monoclinic MnAuCl₄ in C2/c, no. 15 by r2SCAN+U+rVV10 -> ΔE_hull 155 meV per atom, ρ 3.86 g/cm^3, formation energy with SOC -0.828 eV per atom
tetragonal Ni₁₅CuGe₄ in P4/mmm, no. 123 by DFT (r2SCAN) -> Bader volume averaged over Ni sites 10.7 Å³, Bader volume averaged over Cu sites 10.6 Å³, Bader volume averaged over Ge sites 12.3 Å³
orthorhombic Ca₃Pd₄Al₄ in Immm, no. 71 by DFT (r2SCAN) -> unscreened Drude ħω_p 4.18 eV, minimum Drude plasma frequency over polarization directions 3.74 eV, lowest volume plasmon energy Ep 12.55 eV, quasi-static Q_LSPR (−ε1/ε2) at 633 nm 0.62, solar absorptivity of the opaque material 35 %, luminous transmittance T_lum for a 10 nm thin film 36 %
tetragonal LaRuSi₃ in I4mm, no. 107 by DFT (r2SCAN) -> shear modulus 65.5 GPa, tensile modulus 166 GPa, Poisson's ratio ν 0.27, ρ 5.94 g/cm^3, bulk modulus (K) 120 GPa, AU 0.02